{"compound": "dhcp Au", "system": "started as P63/mmc", "method": "DFT-LDA", "remark": "doubtful: it includes the strain energy of another functional's geometry", "energy relative to fcc [meV atom⁻¹]": 2.26}